First-principles data

r²SCAN gives Ba3Cr2MoO9 (space group P63/mmc) a bulk elastic modulus of 141 GPa.

r²SCAN+rVV10 predicts that Ba5Bi3O11(102) surface (space group Amm2) has a γ_surf of 0.5 J m-2.

MPB, on r²SCAN with the gap of HSE06 gives cubic perovskite KTaO3 a lower wavelength bound of a waveguide's anomalous-dispersion regime of 693 nm.

r²SCAN gives Zn5Se4S (space group I-4) (temperature: 300) a lattice thermal conductivity along [001] at 300 K obtained by solving the BTE with r2SCAN force constants of 15.15 W m-1 K-1.